Computed values

GGA-PBEsol gives CuPt₃Ca₂ (No. 166) an elastic stiffness coefficient c33 of 214.2 GPa, an elastic stiffness coefficient c44 of 43.75 GPa, a Poisson's ratio from the Hill-averaged bulk and shear moduli of 0.309, a longitudinal wave speed cL in a polycrystal of 4.288 km s⁻¹, an isotropic aggregate VS of 2.254 km s⁻¹ and a Debye temperature ΘD from the average sound velocity of 288.1 K. GGA-PBEsol gives the (100) surface of NdRhSi3 (I4mm) (4.2 Å film) a computed band gap of 0.00 eV. HSE gives V₄Sr₅O₁₅ (No. 164) a computed band gap of 2.73 eV. MACE-MPA-0 (machine-learned potential) predicts that GaPd₄La (No. 65) has a modulus of rigidity (Hill average) of 38.37 GPa, a VRH Young's modulus of 103.5 GPa and a Poisson's ratio from the Hill-averaged bulk and shear moduli of 0.349. HSE predicts that a neutral missing Au atom (v_Au) (8-fold site) in In₂Au₄Sb (No. 11) (28-atom supercell, referenced to the pure elements) (remark: doubtful: it includes the strain energy of another functional's geometry) has a formation energy E_f of 0.48 eV. HSE12+SOC gives the (010) surface of HfTa2MoC4 (C2/m) (7.9 Å film) (remark: doubtful: it includes the strain energy of another functional's geometry) a surface energy σ of 3.48 J m⁻². HSE predicts that a neutral missing H atom (v_H) (site 1 of 2) in CaH₄SeO₆ (No. 15) (24-atom simulation cell) has a computed widest gap in the density of states around EF of 3.469 eV, a computed E_LUMO − E_HOMO of 3.469 eV and a total magnetic moment per cell of 1 μB. MVS predicts that neutral antisite Al on the Y sublattice (Al_Y) in AlZnYLa (No. 216) (32-atom simulation cell) has a D(E) averaged from about 0.4 eV below to about 0.4 eV above EF of 0.578 states/eV per atom. HSE predicts that the (100) facet of ordered In₀.₅Al₀.₅S (No. 5) (film 10.0 angstroms in thickness) has a computed band gap of 1.95 eV. MS-B86bl gives Al₅CoSc₃ (No. 38) a D(E) averaged from about 0.4 eV below to about 0.4 eV above EF of 0.499 states/eV per atom. r²SCAN0 predicts that ferroelectric LN (No. 161) has a computed widest gap in the density of states around EF of 6.259 eV and a computed E_LUMO − E_HOMO of 6.259 eV. Measurements on it find a band gap of 4.0 eV (approximate). DFT-LDA gives Zn substituting for Ga (14-fold site) in Rh2NiGa3 (P4/mmm) (1 in 12) (remark: doubtful: it includes the strain energy of another functional's geometry) a ΔE_sub of 0.11 eV. HSE predicts that the (11-20) facet of Sn₄Rh₃ (No. 166) (film 10.2 angstroms in thickness) (remark: doubtful: it includes the strain energy of another functional's geometry) has a surface energy σ of 1.20 J m⁻². r²SCAN+SOC gives YRu2CP (Cmcm) a volume per atom of 14.6 Å³ per atom. PET-MAD-S 1.6 (machine-learned potential) gives BiInAu (No. 12) a volume per atom of 25.9 Å³ per atom. MACE-MPA-0 (machine-learned potential) predicts that the (010) facet of TaZrCrC₃ (No. 44) (film 4.5 angstroms in thickness) has a surface energy σ of 1.74 J m⁻². r²SCAN predicts that AlNbZrC (No. 164) has a D(E) averaged from about 0.2 eV below to about 0.2 eV above EF of 0.328 states/eV per atom. r²SCAN predicts that Li substituting for Si in reidite (ZrSiO4) (I41/a) (1 in 4) has a unit cell dimension a of 4.817 Å, a c of 10.51 Å, an average bond length at the dopant site (4 nearest neighbors) of 1.896 Å and a ΔV/V (per-atom volumes) of 3.044 %. MS0 predicts that a Li dopant on an In site (Li_In) in hexagonal indium(III) nitride (1 out of 18) has a total magnetic moment per cell of 0.000 μB and a maximum spin magnetic moment on a single atom of 0.000 μB. HSE12s gives the (010) surface of SnSi2Ge3 (Cmc21) (10.5 Å film, hydrogen-capped) a computed band gap of 0.57 eV. r²SCAN predicts that Sc₃SbSe₂ (No. 15) has a D(E) averaged from about 0.4 eV below to about 0.4 eV above EF of 0.534 states/eV per atom. PET-MAD-S 1.6+D3(BJ) (machine-learned potential) gives In substituting for Sn in FrSnTe3 (P-1) (1 in 6) a ΔE_sub of -0.45 eV. GGA-PBEsol predicts that a Sb dopant on a P site (Sb_P) in U₂PN₂ (No. 164) (1 out of 6) has a ΔE_sub of 1.92 eV. MACE-MPA-0 (machine-learned potential) predicts that rock salt lead(II) selenide has a longitudinal wave speed cL in a polycrystal of 3.047 km s⁻¹, an isotropic aggregate VS of 1.673 km s⁻¹ and a Debye temperature ΘD from the average sound velocity of 178.3 K. Measurements on it find a longitudinal speed of sound of 3220 m/s (NaCl type), a transverse speed of sound of 1760 m/s (NaCl type) and a Debye temperature of 138 K (cubic, single crystal). v2-sregTM gives a neutral Zr vacancy in MgZr2Al (P4/mmm) (36-atom cell) a D(E) averaged from about 0.4 eV below to about 0.4 eV above EF of 0.810 states/eV per atom. GGA-PBEsol gives Zr₄CN₂O (No. 65) a D(E) averaged from about 0.4 eV below to about 0.4 eV above EF of 0.288 states/eV per atom, a modulus of rigidity (Hill average) of 139.9 GPa, a VRH Young's modulus of 351.4 GPa, a maximum zone-centre vibrational frequency of the computational cell of 670.1 cm^-1, a formation energy referenced to the Cmmm phases of Zr₄C₃O and Zr₄N₃O of -29.94 meV/atom and a Poisson's ratio from the Hill-averaged bulk and shear moduli of 0.256. HISS predicts that a Cu dopant on an Ag site (Cu_Ag) in SnAg₂SeTe₂ (No. 8) (1 out of 12) (remark: doubtful: the step to a band edge, which was taken from another method's bands, may not hold here) has a computed widest gap in the density of states around EF of 0.734 eV and a computed E_LUMO − E_HOMO of 0.734 eV. r²SCAN+rVV10 predicts that a neutral Se-on-S antisite (site 1 of 3) in ZrSnS3Se (Cm) (36-atom cell, from the pure elements) has a formation energy E_f of 0.30 eV. revM11 gives Se substituting for Cl in Rb4AuI2Cl (P2/m) (1 in 4) (remark: doubtful) a computed widest gap in the density of states around EF of 6.491 eV. r²SCAN+SOC gives the (100) facet of ordered Cd₀.₄Zn₀.₆S (No. 5) (film 17.6 angstroms in thickness) (remark: doubtful: it includes the strain energy of another functional's geometry) a surface energy σ of 0.92 J m⁻². r²SCAN+rVV10 predicts that Au substituting for Co (next to 4 Co, 4 Pd and 4 Pt) in Co5Pt3Pd2 (P4/mmm) (20% Au) has a D(E) averaged from about 0.4 eV below to about 0.4 eV above EF of 0.793 states/eV per atom, an electron spin polarization in an energy window around EF of -62.70 %, a total magnetic moment per cell of 9.897 μB and a maximum spin magnetic moment on a single atom of 2.191 μB. PBEsol+DMFT predicts that Co₂FeMn (No. 119) has a maximum long-time d-shell magnetic moment in the paramagnetic phase of 1.442 μB and an instantaneous d-shell moment (maximum over sites) of 2.481 μB.